Crystal, Space group, Functional, Remark, Energy above hull [meV/atom], Density [g/cm³]
Ca4DyO(BO3)3, No. 8, DFT-r2SCAN, 4f levels left out, 3, 3.85